Computed values

Q: What does GGA-PBEsol give for Ru2NiGa (space group P4/mmm)?
A: The formation energy is 0.0 eV per atom.

Q: What does HSE give for platinum diboride (space group #59) (remark: doubtful: it includes the strain energy of another functional's geometry)?
A: The formation energy is 0.2 eV per atom.